Simulation summary

We ran HSEsol+SOC on YPdNiIn (F-43m) and found that its computed E_gap is 0.00 eV. We ran vdW-DF3-opt2 on the (110) face of barium divanadate (Ba2V2O7) (C2/m) (film thickness 18.5 Å) (remark: doubtful: it includes the strain energy of another functional's geometry) and found that its surface energy is 0.49 J/m2.